DFT results

Crystal	Space group	Case	Method	Bulk elastic modulus [GPa]
monoclinic TaNb3O8	P2/m, No. 10	-	SevenNet-l3i5 (machine-learned potential)	204
rhombohedral In4GaN5	R-3m, No. 166	-	PET-MAD-S 1.6 (machine-learned potential)	196
monoclinic Ga4AlAsPSb3	Cm, No. 8	-	PET-MAD-S 1.6+D3(BJ) (machine-learned potential)	60
PtPdFe2	C2/m	-	EAM (force field)	189
trigonal InGa2PAs2	P3m1, No. 156	-	PET-OMAD-S (machine-learned potential)	63
cubic HfZr3N4	Pm-3m, No. 221	constrained to the HfTi3N4 lattice	MACE-MPA-0 (machine-learned potential)	499
monoclinic Hg6S2SeTe3	Cm, No. 8	-	Stillinger-Weber (force field)	50
hexagonal ZrWB4	P-6m2, No. 187	-	PET-OMat-S (machine-learned potential)	253